According to HSEsol, BaMg₁₂SrZn₈ in P6̄m2 has an energy of mixing from BaMg6Zn4 and SrMg6Zn4 in the P-6m2 structure of -0.477 meV/atom.